Computed values

A neutral indium vacancy defect in InSc₂N₃ in P2/m, #10 (vs. pure elements, 24 atoms/cell) was studied in MACE-MPA-0 (machine-learned potential), where its formation energy equals 3.27 eV.
Strontium substituting for calcium (4-fold site) in Ga₃Ca₅ in Fmmm, #69 (sublattice concentration 1/20) was studied in HSE12s, where its density of states within about 0.4 eV of the Fermi level equals 0.587 states/eV per atom.